Simulation summary

We ran DFT-r2SCAN on KBOC (K3B6O10Cl) [R3m, no. 160] and found that its me* is 0.55 m_0.
We ran DFT-r2SCAN on MgTi2FeIr2Al2 [P-4m2, no. 115] and found that its bulk modulus is 163 GPa.
When MgUCl6 [C2/m, no. 12] is calculated with r2SCAN+rVV10, the Mg–Cl nearest-neighbor distance is 2.49 Å and the U–Cl nearest-neighbor distance is 2.60 Å.
We ran r2SCAN+rVV10 on C16H15NO2 [P-1, no. 2] and found that its stiffness coefficient c24 is -1.5 GPa, its stiffness coefficient c25 is -0.1 GPa, its stiffness coefficient c26 is 1.7 GPa, its stiffness coefficient c34 is -0.5 GPa, its stiffness coefficient c35 is -2.6 GPa and its stiffness coefficient c36 is 0.4 GPa.